- AuCu2NbSe4 in P-42m: DFT (r2SCAN) static εr 8
- HfO6Pb2Sn in R3: DFT (r2SCAN) average volume per atom 14 Å3/atom
- PtSr in P6_3/mmc: DFT (PBEsol) electron-phonon resistivity at 300 K 21 uOhm cm
- Cu2LiSn in P6_3/mmc: DFT (r2SCAN) electron-phonon resistivity at 300 K 7 uOhm cm
- alpha-MgO4S: DFT (r2SCAN) formation energy -2.1 eV atom⁻¹; vs observed: formation enthalpy -1284.9 kJ/mol (298 K)
- tetragonal Cr2CuO4 in I4_1/amd: hybrid DFT (HSE06) theoretical band gap Eg 2.2 eV
- TlSrPOS3 in Pnma: DFT (r2SCAN) magnetic moment per atom 0.0 μB per atom
- CuGeNbTi5 in Pmm2: DFT (r2SCAN) formation energy -0.2 eV atom⁻¹
- O4SnTi in Cmm2, temperature: 300: DFT (r2SCAN) τ_4ph⁻¹/τ_tot⁻¹ for heat-carrying modes (r2SCAN-BTE, T = 300 K) 12 %, phonon mean free path at 50% cumulative lattice thermal conductivity at room temperature (BTE, r2SCAN) 29.9 nm
- Ca2PBr in R-3m: r2SCAN+rVV10 formation energy -1.8 eV atom⁻¹
- CaN4Pa2 in Cmcm: DFT (r2SCAN) (remark: without LO-TO splitting) highest Γ-point phonon frequency 700 cm-1
- CaLi2P2 in I4/mmm: DFT (r2SCAN) highest Γ-point phonon frequency without LO–TO splitting 445 cm-1, frequency of the lowest-lying optical mode 123 cm-1, phonon ω_rms 294 cm-1
- BaCu2GeS4 in I-42m: DFT (r2SCAN) crystal density 4.50 g cm⁻³, decomposition energy (negative if stable) 63 meV atom⁻¹, crystal binding energy relative to isolated atoms 4.10 eV atom⁻¹; vs observed: BaCu2GeS4 (trigonal): density 4.43 g/cm³ (from lattice parameters, X-ray)
- Pd5Sr in P6/mmm: r2SCAN, from the optical spectrum Drude plasma energy ħω_p 4.65 eV
- Li2PtSe3 in C2/m: hybrid DFT (HSE06) theoretical direct gap Eg^dir 1.61 eV
- Hg2Zn2(SO4)3 in R-3c: hybrid DFT (HSE06) theoretical band gap Eg 5.2 eV
- Ge3TeI2Br2 in C2: r2SCAN with spin-orbit coupling VB-edge spin splitting Δv from r2SCAN 5 meV, spin splitting at the bottom of the conduction band with the r2SCAN meta-GGA 13 meV, r²SCAN conduction-band-edge Rashba constant 0.32 eV Å, single-axis share of the spin texture at the conduction band minimum in r²SCAN 54 %, overall single-axis fraction of the CBM spin texture (r2SCAN) 54 %
- GeSc in Cmcm: DFT (r2SCAN) average volume per atom 19 Å3/atom
- CdInTe2 in I-42m: hybrid DFT (HSE06) theoretical band gap Eg 0.0 eV
- Au5Ga4Sb3 in R-3m: r2SCAN+rVV10 decomposition energy (negative if stable) 79 meV atom⁻¹, density of states at the Fermi level 0.34 per eV per atom
- F2KOSc in P4/mmm, temperature: 300: self-consistent phonons (a learned potential corrected by PBEsol, on DFT's structure as the potential relaxed it when warm) minimum static SCPH frequency in the superlattice at room temperature with a PBEsol-corrected potential 56 cm-1, static-limit frequency of the softest cell-doubling zone-boundary mode at room temperature from SCPH with a PBEsol-corrected interatomic potential 56 cm-1, static SCPH frequency of the lowest Γ-point optical mode at room temperature with a PBEsol-corrected potential 121 cm-1, static SCPH frequency of the lowest Γ-point optical mode (when that mode is polar) at room temperature with a PBEsol-corrected potential 121 cm-1, 300 K anharmonicity metric σ computed by SCPH with a machine-learned force field corrected to PBEsol 0.25, V(300 K) from SCPH with a PBEsol-corrected MLIP 14.20 Å3/atom
- GePS in Cmcm: DFT (r2SCAN) optical permittivity ε_opt 7.37, lowest optical phonon frequency at Γ 65 cm-1, wavenumber of the highest vibrational mode at the Brillouin zone center with TO–LO splitting 458 cm-1, inverse effective dielectric constant (1/ε∞ − 1/ε_0) 0.0303
- Cl6LiRb2Sb in Fm-3m: r2SCAN+rVV10 crystal density 3.13 g cm⁻³, crystal binding energy relative to isolated atoms 3.20 eV atom⁻¹
- HHgRhSr in P-6m2: DFT (r2SCAN) crystal density 8.82 g cm⁻³, decomposition energy (negative if stable) 49 meV atom⁻¹, crystal binding energy relative to isolated atoms 2.96 eV atom⁻¹, density of states at the Fermi level 0.30 per eV per atom
- BaSrSnO4 in I4mm: DFT (r2SCAN) electron effective mass m* 0.39 m_e
- ClLaO4Sb2 in P4/mmm: hybrid DFT (HSE06) theoretical band gap Eg 1.5 eV
- BaCd2 in Fd-3m: r2SCAN+rVV10 crystal density 6.76 g cm⁻³, decomposition energy (negative if stable) 54 meV atom⁻¹, crystal binding energy relative to isolated atoms 1.95 eV atom⁻¹, density of states at the Fermi level 1.04 per eV per atom
- Li5Pd4 in P-3m1: DFT (PBEsol) ω_log 14.1 meV, electron–phonon coupling constant times mean square phonon energy 122 meV²
- H6YZr in Pm-3: DFT (r2SCAN) average volume per atom 8 Å3/atom
- Cl2O5W2 in C2/m: optB86b-vdW crystal density 5.35 g cm⁻³
- Al4LiNi2 in I4_1/amd: DFT (r2SCAN) intraband plasma energy at the r2SCAN level 6.84 eV, electrical resistivity of a square nanowire 8 nm wide at room temperature (r2SCAN) 17.0 uOhm cm, phonon-limited electrical resistivity at 77 K from the Ziman formula 0.69 uOhm cm, r2SCAN phonon-limited TCR at room temperature 0.40 % per K, τ_Drude (300 K, r2SCAN) 15.3 fs, resistivity anisotropy ρ_max/ρ_min (r2SCAN) 1.07
- ITe in R-3m: r2SCAN with spin-orbit coupling signed inversion gap at the r2SCAN level (positive if normal, negative if inverted) -0.30 eV